Q: What does HSE06 hybrid DFT give for CdMn3Se2Te2 [R3m] (under 2 GPa pressure) (remark: not the ground state; doubtful)?
A: The calculated band gap is 0.95 eV.

Q: What does rMS-RPBEl give for Na2HgSiSe3Te [Cm]?
A: The electron effective mass is 0.18 m_e.

Q: What does GGA-PBEsol give for SrHfS3 [R-3]?
A: The electron effective mass is 0.80 m_e.

Q: What does rMS-RPBEl give for ordered BaMg0.75Cd0.25 [P4/mmm]?
A: The cell volume per atom is 41.9 Å³/atom.

Q: What does OFR2 give for Ti [P6/mmm] (+2.4% shear strain between [11-20] and [1-100])?
A: The average DOS within approximately ±0.2 eV of the Fermi level is 0.899 states/eV per atom, the average v_F is 2.130 10⁵ m/s, the E(ε) − E(0) is 2.034 meV/atom and the tangential stress is 1.572 GPa.

Task: estimate the GGA-PBEsol result for Fe5PtNi2 [I4/mmm].
Answer: cell volume per atom 11.6 Å³/atom

Task: estimate the HSE06 hybrid DFT result for Zn4HfGeO8 [C2/m].
Answer: calculated band gap 3.27 eV

Task: estimate the PBEsol+DMFT result for Fe7Ni3 [C2/m] (+1% uniaxial strain along [001]).
Answer: calculated band gap 0.00 eV